Computed values

Formula  Space group  Theory  Remark  Formation energy referenced to the I213 phases of Cu3Se2Cl2 and Cu3S2Cl2 [meV atom⁻¹]
Cu6SeS3Cl4  R3, rhombohedral  WC  doubtful: it includes the strain energy of another functional's geometry  -0.540